{"formula": "CdHg3Zn2Se6", "sg": "P3m1", "xc": "LDA", "remark": "doubtful: it includes the strain energy of another functional's geometry", "enthalpy of formation [eV atom⁻¹]": -0.35}
{"formula": "Ta3Nb3Si2", "sg": "#155", "xc": "PBE", "remark": "doubtful: it includes the strain energy of another functional's geometry", "enthalpy of formation [eV atom⁻¹]": -0.31}
{"formula": "Zr3V3C4", "sg": "#156", "xc": "PET-OMat-S (machine-learned potential)", "enthalpy of formation [eV atom⁻¹]": -0.45}
{"formula": "Co3Pd", "sg": "#187", "xc": "PBEsol", "enthalpy of formation [eV atom⁻¹]": 0.08}
{"formula": "AgZn", "sg": "#123", "case": "initial space group Cmmm", "xc": "rSCAN", "remark": "doubtful: it includes the strain energy of another functional's geometry", "enthalpy of formation [eV atom⁻¹]": -0.03, "experimental value": "AgZn (phase not stated): formation enthalpy = -14.2 kJ/mol (298 K)"}
{"formula": "ZrSn3S8", "sg": "#6", "xc": "rev-vdW-DF2", "enthalpy of formation [eV atom⁻¹]": -0.78}
{"formula": "manganese monosilicide", "sg": "#221", "xc": "LDA", "enthalpy of formation [eV atom⁻¹]": -0.48, "experimental value": "MnSi (P213): formation enthalpy = -58.62 kJ/mol"}
{"formula": "Ge3Si3N8", "sg": "#146", "xc": "PBEsol", "remark": "doubtful: it includes the strain energy of another functional's geometry", "enthalpy of formation [eV atom⁻¹]": -0.64}
{"formula": "ScZr2V", "sg": "Pmm2", "xc": "PBEsol", "remark": "doubtful: it includes the strain energy of another functional's geometry", "enthalpy of formation [eV atom⁻¹]": 0.23}
{"formula": "VPtS2Se2", "sg": "#156", "xc": "PBE+D3(BJ)", "enthalpy of formation [eV atom⁻¹]": -0.55}
{"formula": "CdSn3O4", "sg": "#99", "xc": "optB88-vdW", "enthalpy of formation [eV atom⁻¹]": -1.37}
{"formula": "FePt2Ni", "sg": "#123", "xc": "r²SCAN", "enthalpy of formation [eV atom⁻¹]": -0.30}
{"formula": "LiLaGeP2", "sg": "#47", "xc": "PET-OMAD-S (machine-learned potential)", "enthalpy of formation [eV atom⁻¹]": -0.75}
{"formula": "half-Heusler TiRuSb", "sg": "F-43m", "xc": "AM05", "enthalpy of formation [eV atom⁻¹]": -0.37}
{"formula": "LaScAl2O6", "sg": "#121", "xc": "AM05", "remark": "doubtful: it includes the strain energy of another functional's geometry", "enthalpy of formation [eV atom⁻¹]": -3.22}
{"formula": "RuCuGa4", "sg": "#47", "xc": "MACE-MPA-0 (machine-learned potential)", "enthalpy of formation [eV atom⁻¹]": -0.17}
{"formula": "Mg5S4Te", "sg": "#119", "xc": "PET-MAD-S 1.6 (machine-learned potential)", "enthalpy of formation [eV atom⁻¹]": -1.53}
{"formula": "TiSnTaTe6", "case": "sheet", "xc": "r²SCAN", "enthalpy of formation [eV atom⁻¹]": -0.41}
{"formula": "PbSiC2", "sg": "#160", "xc": "optB88-vdW", "enthalpy of formation [eV atom⁻¹]": 0.82}
{"formula": "Gd2Pd2In", "sg": "#127", "xc": "PBE+U", "enthalpy of formation [eV atom⁻¹]": -0.81}
{"formula": "TiTaAl2", "sg": "#47", "xc": "PET-OMat-S (machine-learned potential)", "enthalpy of formation [eV atom⁻¹]": -0.32}
{"formula": "BaCuInH6", "sg": "#216", "xc": "PBE", "enthalpy of formation [eV atom⁻¹]": -0.01}
{"formula": "Al2Ta", "sg": "P6/mmm", "xc": "PBEsol", "enthalpy of formation [eV atom⁻¹]": -0.13}
{"formula": "ZrPdS4", "sg": "P2/m", "xc": "r2SCAN+rVV10", "enthalpy of formation [eV atom⁻¹]": -1.01}